First-principles data

rev-vdW-DF2//r²SCAN+rVV10 predicts that the reaction In(CH3)2* → InCH3* + CH3(g) (desorption of a radical) at a surface As atom on otherwise adsorbate-free GaAs(110) surface (surface supercell of 1.35 nm²) (remark: not checked against measurements) has a desorption reaction energy of 2.12 eV.